Computed values

[ωB97X-D3(BJ)] exchange reaction Ti(CH₃)Cl₃(g) + Zn(C₂H₅)₂(g) → Ti(C₂H₅)(CH₃)Cl₂(g) + Zn(C₂H₅)Cl(g): Ti-C distance (new bond in the first product) = 2.02 Å, Ti-C Mayer bond order (new bond in the first product) = 1.12, Hirshfeld charge on the Ti in the first product = 0.47 e, Zn-Cl distance (new bond in the second product) = 2.11 Å, Zn-Cl Mayer bond order (new bond in the second product) = 1.02, Hirshfeld charge on the Zn in the second product = 0.50 e